Computed values

| Crystal | Symmetry | System | Theory | Surface energy [J/m²] |
|---|---|---|---|---|
| tetragonal ordered InP0.6As0.4(100) slab | I-4m2, no. 119 | 4.3 Å thin film | PBE | 0.42 |